{"formula": "melilite-type V2CoK2O7", "case": "temperature: 100", "xc": "r²SCAN+U", "remark": "without scattering by spins", "phonon thermal conductivity κph in the direction where it is highest, from the Boltzmann equation with r2SCAN+U at 100 K [W m⁻¹ K⁻¹]": 3.01, "average lattice thermal conductivity of the isotopically pure crystal at 100 K (BTE, r2SCAN+U) [W m⁻¹ K⁻¹]": 2.55, "κL along a at 100 K (BTE, r2SCAN+U) [W m⁻¹ K⁻¹]": 3.01, "lattice contribution to the thermal conductivity along b at 100 K (Peierls–Boltzmann equation, r2SCAN with a Hubbard U correction) [W m⁻¹ K⁻¹]": 3.01, "c-axis lattice thermal conductivity at 100 K from the Boltzmann transport equation with r2SCAN+U [W m⁻¹ K⁻¹]": 1.60}